compound & space group & system & theory & work function Φ [eV] & measured \\
\hline
PdNiGe2 & Pmn21 & (100) surface, 7.0 Å film & RPBE & 4.37 & - \\
Ti3MoSi2C6 & C2 & (100) surface, 4.8 Å film & DFT-r2SCAN & 4.25 & - \\
SrGaAl (11$\bar{2}$0) surface & P$\bar{6}$m2 & 6.6 Å film & DFT-PBEsol & 3.53 & - \\
TaSnSe$_4$ & C2/m & 2D sheet, 1 layer & PBE+D3(BJ) & 5.29 & - \\
RuIn$_3$ (001) surface & P4$_2$/mnm & 3.6 Å film & DFT-r2SCAN & 4.19 & - \\
CrB-type tantalum monoboride (001) surface & - & 4.7 Å film & DFT-r2SCAN & 3.89 & TaB (Cmcm): work function 2.9 eV \\
CaPtGa (010) surface & Pnma & 6.6 Å film & DFT-r2SCAN & 3.29 & - \\
CoCu & P-3m1 & (10-10) surface, 8.6 Å film & DFT-PBEsol & 4.87 & - \\